clean (1̄11) face of HfO₂ in the monoclinic phase, C atom (in C9H17HfN2; bonded to 3 H and N; one of 4 alike) of the adsorbed product of the step HfCp(NMe2)3 → Hf(C5H5)(NMe2)2* + NMe2*, coverage 0.76 × 10¹⁴ cm⁻² by PBEsol ΔSCF on r²SCAN+rVV10 geometries (remark: its lab check passed, but had no case like this; the product may have lower forms) -> C 1s binding energy (referenced to the vacuum level of the adsorbate-free surface, calibrated to one measured line) 290.73 eV
t-ZrO₂:Ba (P42/nmc) with 3.12% Ba on the cation sublattice and 1.56% charge-compensating V_O on the O sublattice, epitaxially strained to the (001) plane of the polar phase at -3% biaxial strain, in its own lowest-energy orientation, single Zr₃₁BaO₆₃ SQS by r²SCAN+rVV10 -> average dynamical charge of Ba, Born (transverse) 2.86 e, average dynamical charge of Zr, Born (transverse) 5.43 e, average dynamical charge of O, Born (transverse) -2.72 e
amorphous phase of InGaZnO₄ (270 K/ps quench), O atom (bonded to 1 In, 2 Ga and 1 Zn; 2.90 Å from the defect) at interstitial H (charge +1; as a hydroxyl; nearest metals Ga at 2.4 Å, Zn at 2.6 Å, Ga at 2.6 Å, In at 2.7 Å and In at 2.7 Å) by r²SCAN (remark: not checked against measurements; a learned potential made the glass; without the cell's charged background, about 0.2 eV higher per unit of positive charge; with the core hole its sign may differ) -> O 1s binding energy shift in the initial-state approximation, relative to the O mean in the pristine film 0.53 eV, initial-state contribution to the O 1s binding energy shift, referenced to the same atom with no defect present -0.04 eV
Σ5 (210)[001] symmetric tilt grain boundary in fcc Ir, 30-site bicrystal, 3.9 Å wide at its narrowest, GBs every 13 Å, 450 eV basis cutoff, strained along the GB normal at 0 K with lateral lattice constants fixed, ε = 0 at the pristine bicrystal length, positive = tensile by r²SCAN (remark: a rearranged structure's, as it has already given way in part) -> normal stress at 7.5% elongation 29.0 GPa, normal stress at 8.25% elongation 31.0 GPa
the reaction Rh(acac)3* → Rh(acac)2* + acac* on Rh(211), acac: acetylacetonate by optB88-vdW//rev-vdW-DF2 (remark: this method puts whole depositions too far uphill) -> reaction energy with each species adsorbed separately -2.05 eV
transition state 2 for aqueous-phase rupture of the Si–N bond by HF plus H₃O⁺ in a Si(CH₂SiH₃)(OH)₂-NHSiH₃ cluster representing SiCN, 3 further explicit waters, etchant at 1 mol/L, its parts already together, associative path; at this point: Si-N breaks by B3LYP-D4/C-PCM -> Si–N(leaving group) distance 2.804 Å, imaginary frequency magnitude 39 cm^-1
bare WC(0001), ending in W, reaction Hf(NMe2)4 → Hf(NMe2)3* + NMe2* (Hf(NMe2)4 = tetrakis(dimethylamido)hafnium), 0.88 nm² periodic slab model by r²SCAN+rVV10 (remark: this method missed its lab check on barriers; crowded by its periodic images) -> activation barrier relative to the adsorbed state 0.94 eV, transition-state energy relative to the separated reactants -3.04 eV
gas-phase reaction YCp2F → YCp2 + F by a collision-limit estimate on CCSD(T)//PBE0-D3(BJ) (remark: not checked against measurements; the program warned about an electronic state) -> common logarithm of an upper bound on the high-pressure-limit rate constant in s⁻¹ at 200 °C -56.2, common logarithm of an upper bound on the high-pressure-limit rate constant in s⁻¹ at 300 °C -43.5, common logarithm of an upper bound on the high-pressure-limit rate constant in s⁻¹ at 400 °C -34.6
B in the symmetric tilt Σ3(111)/[11̄0] GB of fcc Cu, Γ = 1/0.66 atoms/nm² by GGA-PBEsol (remark: only its sign in r2SCAN was checked against measurements) -> Rice-Wang change in work of separation per solute atom, solute at its most stable site on either fracture surface (negative if embrittling) -0.36 eV
β-LiSn, relaxed using the r2SCAN functional by r²SCAN + SOC -> v_F (Fermi-surface average) 9.01 ×10⁵ m/s
gas-phase DEA reaction BiH₃ + e⁻ → BiH₂⁻ + H by PBE0-D3(BJ)//ωB97X-D3(BJ) (remark: not checked against measurements) -> thermochemical reaction threshold ΔE(0 K) 1.16 eV
an isolated pair of neutral S and Co atoms, lowest electronic state found, spin-unrestricted by scalar-relativistic r²SCAN -> total spin squared ⟨S²⟩ at an interatomic distance of 0.2 Å 0.75, total spin squared ⟨S²⟩ at an interatomic distance of 0.25 Å 0.77, total spin squared ⟨S²⟩ at an interatomic distance of 0.3 Å 0.82, total spin squared ⟨S²⟩ at an interatomic distance of 0.35 Å 1.10, total spin squared ⟨S²⟩ at an interatomic distance of 0.4 Å 0.76, total spin squared ⟨S²⟩ at an interatomic distance of 0.45 Å 0.75
gaseous trihydrido(trimethylamine)aluminium (AlH3(NMe3)), Al atom (bonded to 3 H and N), free molecule by HSE06 ΔSCF on r²SCAN+rVV10 geometries (remark: its lab check passed, but lacked some of these elements) -> Al 2p3/2 core-level shift with respect to Al bound to 3 Cl atoms in gaseous AlCl₃ -4.22 eV
reaction H2* + F* → HF* + H* on Si-terminated C49-TiSi2(021) (axes a < c < b) by harmonic transition-state theory on rev-vdW-DF2 (remark: this method missed its lab check on barriers) -> log10 of the forward rate coefficient in s⁻¹ per surface site at 200 °C, for unit coverages of the reactants -3.2, log10 of the forward rate coefficient in s⁻¹ per surface site at 300 °C, for unit coverages of the reactants -1.0, log10 of the forward rate coefficient in s⁻¹ per surface site at 400 °C, for unit coverages of the reactants 0.5, base-10 logarithm of the per-site reverse rate constant in s⁻¹ at 300 °C and unit coverages 8.0
6-atom Mn cluster on the bare AlN(101̄0) surface, lowest-lying isomer found, unreacted with the support by rev-vdW-DF2 (remark: the same calculation in r2SCAN+rVV10 missed its lab check; a larger cell may hold a lower, longer shape) -> binding energy per atom relative to isolated adatoms (positive = bound) 0.55 eV, detachment energy of one atom to an isolated adatom 0.28 eV, E_bind per atom, free-atom reference (positive = stable) 2.65 eV, energy to split into supported clusters of 4 and 2 atoms 0.96 eV, energy to split into supported clusters of 3 and 3 atoms 1.30 eV
amorphous InGaZnO_x (In/Ga/Zn molar ratio 3/1/2), O atom (bonded to 2 In and 2 Zn; 3.27 Å from the defect) at an O vacancy (charge +2; the missing O was bonded to 1 In and 2 Zn; nearest metals Zn at 2.2 Å, In at 2.6 Å, Zn at 2.9 Å, Zn at 3.2 Å and In at 3.2 Å) by LAK on r²SCAN geometries (remark: such values missed their lab check; a learned potential made the glass) -> ¹⁷O quadrupole coupling C_Q (eQV_zz/h) 2.05 MHz
the gas-phase dissociative ionization e⁻ + Mo(C4H6)(CO)3 → Mo(CO)3⁺ + 1,3-C4H6 + 2 e⁻, ligand: butadiene by r²SCAN-D4//ωB97X-D3(BJ) (remark: not checked against measurements) -> thermochemical reaction threshold ΔE(0 K) 10.54 eV
SiCl₃N(CH₃)₂* → SiCl₂N(CH₃)₂* + Cl* on the Si-terminated TaSi₂(101̄2) surface by harmonic transition-state theory on r²SCAN+rVV10//rev-vdW-DF2 (remark: the same calculation in rev-vdW-DF2 missed its lab check on barriers) -> lg(k_fwd/s⁻¹) at 200 °C 5.8, lg(k_fwd/s⁻¹) at 300 °C 6.8, lg(k_fwd/s⁻¹) at 400 °C 7.5, base-10 logarithm of the per-site reverse rate constant in s⁻¹ at 300 °C and unit coverages -5.4, reactive sticking coefficient at 300 °C (log10) -4.9
LuNi2Si2 (space group I4/mmm) by TASK (remark: not checked against measurements) -> areal ballistic conductance for transport normal to the (001) plane 0.875 ×10¹⁵ S/m², areal ballistic conductance for transport normal to the (100) plane 0.703 ×10¹⁵ S/m², areal ballistic conductance for transport normal to the (110) plane 0.666 ×10¹⁵ S/m², areal ballistic conductance for transport normal to the (101) plane 0.744 ×10¹⁵ S/m², areal ballistic conductance for transport normal to the (111) plane 0.692 ×10¹⁵ S/m², direction-averaged specific Sharvin conductance 0.770 ×10¹⁵ S/m²
pristine Co(0001), aniline adsorbed, 10 Pa gas pressure, 0.84 nm² cell by transition-state theory on rev-vdW-DF2//r²SCAN+rVV10 (remark: this method missed its lab check on desorption) -> log10 of the equilibrium fractional coverage by the intact molecule at 250 °C, ignoring reactions 0.0
host-network oxygen near the interface of a-InGaZnO₄ covered by a-Al₂O₃, 2.0 Å into the amorphous Al2O3 from interface 1, total charge +1, reaction: O-H → H on another O, sought towards the channel's middle by r²SCAN (remark: one path at one site in one model; only H's modes are counted; not checked against measurements) -> forward-barrier shift from zero-point motion with hydrogen -0.125 eV, zero-point energy correction to the forward activation energy, with deuterium -0.088 eV, zero-point vibrational energy correction to the reverse activation barrier, ordinary hydrogen (¹H) -0.148 eV, zero-point shift of the backward barrier, ²H -0.105 eV, zero-point energy correction to the reaction energy, with hydrogen 0.023 eV, ZPE correction to ΔE_rxn with D in place of H 0.017 eV
non-crystalline Ta₂O₅ with 4.7 surface OH groups per square nanometer, H2 adsorbed on a full inhibitor layer of acetic acid (bound by AcOH + OH* → C2H3O2* + H2O; 3.9 per nm²), 1.27 nm² periodic slab model by ωB97M-V//r²SCAN+rVV10 (remark: r2SCAN+rVV10 missed its lab check on layers' densities and losses; one patch of a glass that a learned potential made; the reference surface relaxed to a lower form; the slab has a lower form) -> adsorption energy for molecular (undissociated) adsorption, negative if favorable -0.11 eV
amorphous In-Ga-Zn oxide (In:Ga:Zn = 3:1:1), O atom (bonded to 4 In; 3.93 Å from the defect) at an O vacancy (charge +2; the missing O was bonded to 1 In and 2 Ga; nearest metals Ga at 2.0 Å, In at 2.1 Å, Ga at 2.3 Å, Zn at 2.7 Å and In at 3.4 Å) by r²SCAN (remark: not checked against measurements; a learned potential made the glass; without the cell's charged background, about 0.2 eV higher per unit of positive charge; with the core hole its sign may differ) -> O 1s binding energy shift in the initial-state approximation, relative to the O mean in the pristine film 0.18 eV, initial-state contribution to the O 1s binding energy shift, referenced to the same atom with no defect present 0.02 eV
(2×2)-O/Ru(0001) (0.25 ML, hcp hollow), C atom (bonded to 3 H and Pt, and to Ru of the surface) of intact adsorbed Pt(MeCp)Me3, coverage 0.99 × 10¹⁴ cm⁻² by PBEsol ΔSCF on r²SCAN+rVV10 geometries (remark: not checked against measurements; partly dissociated, with a bond stretched by over 18%) -> C 1s CLS vs. C bonded to 3 H and Pt in gaseous (CH3C5H4)Pt(CH3)3, aligned to the vacuum level by adding the adsorbate-free slab's work function -0.26 eV
gaseous TiCpF2, name: (cyclopentadienyl)difluorotitanium by ωB97M-V without VV10//ωB97X-D3(BJ) (remark: not checked against measurements) -> isotropic static electronic polarizability 11.9 Å3
amorphous In-Ga-O with In:Ga = 1:1, O atom (bonded to 1 In and 2 Ga at 1.81 to 2.16 Å) (the higher in coupling of 2 such), pristine, quenched model 4 by r²SCAN (remark: such values missed their lab check; a learned potential made the glass) -> ¹⁷O quadrupole coupling C_Q (eQV_zz/h) 5.36 MHz, quadrupole asymmetry parameter η 0.10
a bilayer of α-In2Se3 (fourfold side up) on α-In2Se3 (fourfold side down) with its upper layer shifted 5/12 of the cell's long diagonal from AbBcA AcBbA stacking, at +1% biaxial strain, sites lettered from the bottom, anions in capitals, AbBcA BaCcB is at 1/3 by r²SCAN+rVV10 (remark: not checked against measurements) -> total energy relative to the AbBcA BaCcB stacking 12.18 meV per unit cell, interlayer spacing d (between the facing atomic planes) 3.107 Å, electrostatic potential jump from the vacuum below to the vacuum above 18.3 mV
sinoite (disilicon dinitride oxide), substitutional titanium impurity at the silicon site, charge -1, spin 1/2, about C1 symmetry, nucleus: Si with 1 O at 1.64 Å and 3 N at 1.67 to 1.75 Å, 2.99 Å from the atom with the most spin by DD-PBE0 on HSE06 geometries (remark: the isotropic part lacks core polarization) -> ²⁹Si isotropic hf coupling (A_xx + A_yy + A_zz)/3 -18.3 MHz, anisotropic ²⁹Si hyperfine constant b (A∥ = a + 2b) -0.96 MHz
α-quartz silicon(IV) oxide, defect pair of a substitutional germanium impurity at the silicon site and a substitutional nitrogen impurity at the oxygen site, charge +1, spin 1, about C1 symmetry, nucleus: O with 2 Si at 1.58 to 1.64 Å, 2.6 Å from the atom with the most spin by PBEsol on HSE06 geometries -> Fermi contact hyperfine coupling a_iso of ¹⁷O -4.66 MHz, ¹⁷O anisotropic HFCC A_aniso (A∥ = A_iso + 2A_aniso) -7.72 MHz, ¹⁷O NQCC -4.46 MHz, spin density integrated over the atom's Voronoi cell 0.098 electrons
wurtzite AlN co-doped with Mg (4.17% of cation sites) and Si (4.17% of cation sites), zero pressure, one Al₄₄Mg₂Si₂N₄₈ SQS by LDA -> clamped static relative permittivity perpendicular to the c axis 8.12, ε_zz (static, z ∥ c) at constant strain 9.58
B2 NiAl (space group Pm-3m), r2SCAN structure by LAK + Boltzmann transport with a constant mean free path (remark: the same calculation in r2SCAN missed its lab check) -> low-field ordinary Hall constant at 295 K (positive if hole-like) 0.625 ×10⁻¹⁰ m³/C
B-segregated Ru(0001)/TaN(0001) coincidence interface, with TaN in the WC prototype and N-terminated, substituting on the most compressed Ru site, one solute atom per 1.01 nm², matched at 16:13 surface cells, rotated by 13.9°, TaN strained by 2.2% and 2.2% by r²SCAN (remark: not checked against measurements; an idealized interface, with no sites tried inside the TaN) -> segregation energy relative to an interstitial site in bulk Ru (negative = favorable segregation) -0.32 eV